Calculated properties

Task: estimate the ωB97M-V/C-PCM//B3LYP-D4 result for the oxidation of the Si-Si bond in the silicon cluster model Si(SiH₃)₂(OH)-SiH₃ by Cl₂ in aqueous solution (3 further explicit waters, etchant at 1 mol/L, one-step oxidation) (remark: this method missed its lab check).
Answer: largest free energy barrier at 25 °C measured from the reactants or any preceding minimum 77.3 kJ/mol and common logarithm of the transition-state theory (TST) rate per bond per second in 1 molar etchant at 25 °C -0.8

Q: What does ωB97M-V/SMD//B3LYP-D4 give for the hydrolysis of the Ge–H bond in the germanium cluster model GeH(GeH₃)₂–H in aqueous solution (2 further explicit waters, in pure water, direct path with no adduct) (remark: this method missed its lab check; ωB97M-V's barriers for Ge and SiGe are far above those from measured etch rates)?
A: The largest free energy barrier at 25 °C measured from the reactants or any preceding minimum is 214.8 kJ/mol and the log₁₀(k_TST/s⁻¹) per bond (pure H₂O, 25 °C) is -24.8.

Task: estimate the r2SCAN-D4/SMD//B3LYP-D4 result for the aqueous cleavage of the Si-Si bond of SiH(OH)-SiH2 in the ring SiH(OH)(SiH2)4 (a cluster model of amorphous silicon) by F⁻ (3 further explicit waters, etchant at 1 mol/L, associative path) (remark: this method missed its lab check).
Answer: largest free energy barrier at 25 °C measured from the reactants or any preceding minimum 38.2 kJ/mol and common logarithm of the transition-state theory (TST) rate per bond per second in 1 molar etchant at 25 °C 6.1

Task: estimate the ωB97M-V/C-PCM//B3LYP-D4 result for Ge-H bond oxidation by H₂O₂ in water (SiGe cluster model Ge(SiH₃)F₂-H) (3 further explicit waters, etchant at 1 mol/L, multistep oxidation) (remark: this method missed its lab check; probably too high, as this functional overestimates saddles with a long O-O bond; ωB97M-V's barriers for Ge and SiGe are far above those from measured etch rates).
Answer: largest free energy barrier at 25 °C measured from the reactants or any preceding minimum 131.9 kJ/mol and common logarithm of the transition-state theory (TST) rate per bond per second in 1 molar etchant at 25 °C -10.3

Q: What does ωB97M-V/C-PCM//B3LYP-D4 give for Cl⁻-induced Hf–O bond scission in the HfO₂ model cluster Hf(OH)₃-OHf(OH)₃ in water (3 further explicit waters, etchant at 1 mol/L, a path on which the metal first binds the new group) (remark: this method missed its lab check; the metal has fewer neighbors than in many solids, so may react far more easily than its film; the metal may hold too few waters; ωB97M-V's barriers on metals are below measured ones; forms with a further bridge, which can be much lower, were left out)?
A: The largest free energy barrier at 25 °C measured from the reactants or any preceding minimum is 72.2 kJ/mol and the common logarithm of the transition-state theory (TST) rate per bond per second in 1 molar etchant at 25 °C is 0.1.

Q: What does ωB97M-V/SMD//B3LYP-D4 give for NH₂O⁻-mediated Ge–Si bond scission in the SiGe model cluster GeH₂(SiH₃)-SiH₃ in water (3 further explicit waters, etchant at 1 mol/L, direct path with no adduct) (remark: this method missed its lab check; ωB97M-V's barriers for Ge and SiGe are far above those from measured etch rates)?
A: The largest free energy barrier at 25 °C measured from the reactants or any preceding minimum is 126.1 kJ/mol, the common logarithm of the transition-state theory (TST) rate per bond per second in 1 molar etchant at 25 °C is -9.3 and the log10 of the dilute-limit bimolecular TST rate constant per bond in M⁻¹ s⁻¹ at 25 °C is -9.3.

Task: estimate the ωB97M-V/C-PCM//B3LYP-D4 result for HF-induced Ge–H bond breaking in the SiGe model cluster GeH(SiH₃)F–H in water (3 further explicit waters, etchant at 1 mol/L, an alternative to the lowest path found, direct path with no adduct) (remark: this method missed its lab check; ωB97M-V's barriers for Ge and SiGe are far above those from measured etch rates).
Answer: largest free energy barrier at 25 °C measured from the reactants or any preceding minimum 131.1 kJ/mol

Q: What does r2SCAN-D4/SMD//B3LYP-D4 give for OH⁻-mediated Si–O bond scission in the SiO₂ model cluster Si(OSiH₃)₃-OSiH₃ in water (3 further explicit waters, etchant at 1 mol/L, associative path) (remark: this method missed its lab check)?
A: The largest free energy barrier at 25 °C measured from the reactants or any preceding minimum is 52.7 kJ/mol and the common logarithm of the transition-state theory (TST) rate per bond per second in 1 molar etchant at 25 °C is 3.6.

Task: estimate the r2SCAN-D4/SMD//B3LYP-D4 result for the Si(NH₂)₃-NHSiH₃ + H₂SO₄ reaction in water (Si–N bond breaking, silicon nitride cluster model) (3 further explicit waters, etchant at 1 mol/L, its parts already together, associative path) (remark: this method missed its lab check; probably overstates the barrier, as another protonated group would leave first; ωB97M-V's Si-N barriers are far below those from measured etch rates).
Answer: largest free energy barrier at 25 °C measured from the reactants or any preceding minimum 55.9 kJ/mol and base-10 logarithm of the per-bond Eyring rate in s⁻¹ at 25 °C and a pre-associated etchant concentration of 1 mol L⁻¹ 3.0

Q: What does ωB97M-V/SMD//B3LYP-D4 give for the aqueous oxidation of the Si-Si bond of SiH-Si under the dimer of a nine-atom cage cut from Si(100) and capped with H (a cluster model of silicon) by peracetic acid (3 further explicit waters, etchant at 1 mol/L, one-step oxidation) (remark: this method missed its lab check)?
A: The largest free energy barrier at 25 °C measured from the reactants or any preceding minimum is 112.8 kJ/mol, the common logarithm of the transition-state theory (TST) rate per bond per second in 1 molar etchant at 25 °C is -7.0 and the log10 of the dilute-limit bimolecular TST rate constant per bond in M⁻¹ s⁻¹ at 25 °C is -7.0.

Task: estimate the ωB97M-V/C-PCM//B3LYP-D4 result for hydrolysis of the Si–Ge bond in the SiGe cluster model Si(GeH₃)₃-GeH₃ by H2O in aqueous solution (3 further explicit waters, in pure water, an alternative to the lowest path found, associative path) (remark: this method missed its lab check; ωB97M-V's barriers for Ge and SiGe are far above those from measured etch rates).
Answer: largest free energy barrier at 25 °C measured from the reactants or any preceding minimum 151.6 kJ/mol

Task: estimate the PBE0-D3(BJ)/SMD//B3LYP-D4 result for Si–Si scission by HF(aq) at SiH(OH)-Si in a Si(100) cluster model (edge site, H-terminated Si10 cage) (3 further explicit waters, etchant at 1 mol/L, associative path) (remark: this method missed its lab check).
Answer: largest free energy barrier at 25 °C measured from the reactants or any preceding minimum 72.2 kJ/mol and common logarithm of the transition-state theory (TST) rate per bond per second in 1 molar etchant at 25 °C 0.1

Task: estimate the ωB97M-V/SMD//B3LYP-D4 result for water attack on a Si(OH)₃-CH₂SiH₃ cluster representing SiC or SiCO with Si–C bond rupture in aqueous medium (4 further explicit waters, in pure water, associative path) (remark: this method missed its lab check).
Answer: largest free energy barrier at 25 °C measured from the reactants or any preceding minimum 181.7 kJ/mol and log₁₀(k_TST/s⁻¹) per bond (pure H₂O, 25 °C) -19.0

Q: What does ωB97M-V/C-PCM//B3LYP-D4 give for Si–H bond cleavage in Si(OH)F₂-H by HF in aqueous solution (3 further explicit waters, etchant at 1 mol/L, an alternative to the lowest path found, associative path) (remark: this method missed its lab check)?
A: The largest free energy barrier at 25 °C measured from the reactants or any preceding minimum is 74.4 kJ/mol.

Task: estimate the ωB97M-V/C-PCM//B3LYP-D4 result for the reaction of HCl with Si(OSiH₃)₂F–OSiH₃ (model compound for SiO₂) that cleaves the Si–O linkage in aqueous solution (3 further explicit waters, etchant at 1 mol/L, its parts already together, associative path) (remark: this method missed its lab check).
Answer: largest free energy barrier at 25 °C measured from the reactants or any preceding minimum 92.2 kJ/mol and base-10 logarithm of the per-bond Eyring rate in s⁻¹ at 25 °C and a pre-associated etchant concentration of 1 mol L⁻¹ -3.4

Task: estimate the PBE0-D3(BJ)/SMD//B3LYP-D4 result for the aqueous oxidation of the Si-As bond of Si(OH)3-AsH2 (a cluster model of arsenic-doped silicon) by H2O2 (3 further explicit waters, etchant at 1 mol/L, multistep oxidation) (remark: this method missed its lab check).
Answer: largest free energy barrier at 25 °C measured from the reactants or any preceding minimum 83.0 kJ/mol and common logarithm of the transition-state theory (TST) rate per bond per second in 1 molar etchant at 25 °C -1.7